Calculated properties

Calculations on the reaction Si-N + CH3OH → Si-OCH3 + H-N of one molecule with one Si-N bond in SiBCN glass (H atomic fraction 8%, model stoichiometry Si28B24N54C8H10) (at one 1.75 Å bond picked as typical, with the attacked Si bonded to 4 N, and the leaving N to 3 Si at angles of 99° and 125° to the bond, in the product) with r2SCAN+rVV10 (remark: the glass is a bond-switching model; other bonds change too; the attacked bond doesn't fully break) yield a Si–N distance (attacked atom to leaving atom) of 1.80 Å, a distance of the molecule's oxygen atom from the attacked silicon atom of 2.26 Å, a distance between the O of the molecule and the transferred H of 2.16 Å and a N(leaving)–H(transferred) distance of 1.04 Å. Calculations on the reaction Si-N + HBr → Si-Br + H-N of one molecule with one Si-N bond in silicon-rich amorphous SiN:H containing 13 at.% hydrogen (modeled as Si52N56H16) (at one 1.78 Å bond picked for a low transition state, with the attacked Si bonded to 3 N and 1 Si, and the leaving N to 3 Si at angles of 103° and 113° to the bond, in the product) with r2SCAN+rVV10 (remark: the glass is a bond-switching model; the attacked bond doesn't fully break) yield a Si–N distance (attacked atom to leaving atom) of 2.01 Å, a distance of the molecule's bromine atom from the attacked silicon atom of 2.49 Å, a distance between the Br of the molecule and the transferred H of 2.39 Å and a N(leaving)–H(transferred) distance of 1.04 Å. With r2SCAN+rVV10, we obtain for the reaction Si-N + H2S → Si-SH + H-N of one molecule with one Si-N bond in Si2N2O glass (at one 1.87 Å bond picked for a low transition state and for a low product, with the attacked Si bonded to 1 O and 3 N, and the leaving N to 3 Si at angles of 89° and 153° to the bond, with the molecule beside it, before it reacts) (remark: a learned potential made the glass) a Si–N distance (attacked atom to leaving atom) of 1.88 Å, a distance of the molecule's sulfur atom from the attacked silicon atom of 3.82 Å, a distance between the S of the molecule and the transferred H of 1.33 Å and a N(leaving)–H(transferred) distance of 3.98 Å.